Computed values

PBEsol gives S at the Σ9 (111)/(-1-15)[1-10] asymmetric tilt grain boundary in fcc Cu (one solute atom per 1.00 nm²) (remark: the same calculation in r2SCAN missed its lab check) a segregation energy from a substitutional site in bulk Cu (negative if bound) (most stable site) of -0.59 eV.